Computed values

When OV⁰ in 3C-SiC at (+2, +2, −1.5)% strain is calculated with r²SCAN with broken-symmetry determinants, the singlet energy relative to the triplet is 0.17 eV. When the diamond NV⁻ colour centre with strain components of (−2, 0, 0)% at a ¹³C concentration of 3.5% is calculated with r²SCAN broken-symmetry total energies, the singlet energy relative to the triplet is 0.28 eV.